DFT results

Task: estimate the r2SCAN result for Y2Cu2Cd (Cmmm).
Answer: mean atomic volume 21.2 Å3/atom

Q: What does PBEsol give for B2 ScPt?
A: The line resistivity at 8 nm linewidth and 300 K (square cross-section) is 24.6 μΩ cm.

Q: What does r2SCAN give for tetragonal ordered AuGa0.5Al1.5 (#122)?
A: The formation energy is -0.42 eV/atom.

Q: What does Boltzmann equation in r2SCAN+rVV10 give for cubic K2Te (#225)?
A: The mean phonon thermal conductivity κ_ph at 300 K calculated using r2SCAN with van der Waals corrections is 2.88 W m-1 K-1.